monoclinic Al4Ga4AsPSb6 (Cm, #8), at p = 3 GPa | DFT-PBEsol | volume 26 Å³ per atom
orthorhombic InCoV2 (Immm, #71) | DFT-PBEsol | volume 14 Å³ per atom
monoclinic InKAs (C2/m, #12) | DFT-PBEsol | volume 31 Å³ per atom
monoclinic As4Te3S3 (Cm, #8), (001) biaxial strain, ε = +2.4% | HSE06+D3 | volume 26 Å³ per atom